At the r2SCAN meta-GGA level, triclinic NiCo₃Sn₆Te₆ [P1, No. 1] shows a volume of 24.1 Å³ per atom.
According to r2SCAN meta-GGA, triclinic LiCu₄Mg₅(SO₄)₅F₅ [P1̄, No. 2] has a volume of 11.5 Å³ per atom.
At the r2SCAN meta-GGA level, tetragonal Ca₇Co₈N₈ [P4̄m2, No. 115] shows a volume of 15.3 Å³ per atom.
According to r2SCAN meta-GGA, orthorhombic NaGdIn₁₁Al₃F₂₄ [Cmmm, No. 65] has a volume of 17.1 Å³ per atom.
According to r2SCAN meta-GGA, tetragonal RuCu [P4/nmm, No. 129] has a volume of 12.7 Å³ per atom.
At the HSE06 hybrid DFT level, Ca2La2Re2O9 [P321] shows a volume of 13.9 Å³ per atom.
According to r2SCAN meta-GGA, Nd5GaGe2O13 [P21/m] has a volume of 14.2 Å³ per atom.
At the r2SCAN meta-GGA level, Mg2Sc3Hf3N8 [C2/m] shows a volume of 11.3 Å³ per atom.